First-principles data

[r2SCAN-D4/SMD//B3LYP-D4 with no outer waters and a literature proton hydration energy] Si(C2H3O2)2(OH)2(aq) + H2O = Si(C2H3O2)2(OH)3⁻ + H⁺, ligand, in any protonation state: acetate (remark: the same calculation in ωB97M-V/SMD missed its lab check; the method's mean absolute error on like measurements is 4.0 log units): pK_a at 25 °C = 2.1
[ωB97M-V//ωB97X-D3(BJ)] gas-phase ion-pair formation e⁻ + W(CO)4(NCMe) → W(CO)3(NCMe)⁻ + CO⁺ + e⁻, NCMe: acetonitrile (remark: not checked against measurements): thermochemical threshold at 0 K = 14.42 eV